Computed values

DFT (r2SCAN) gives CaZnAs (C2/m) an elastic stiffness constant C44 of 18.9 GPa, an elastic stiffness constant C55 of 35.3 GPa, an elastic stiffness constant C66 of 36.4 GPa, an elastic stiffness constant C15 of -4.0 GPa, an elastic stiffness constant C25 of -8.4 GPa and an elastic stiffness constant C35 of 4.9 GPa.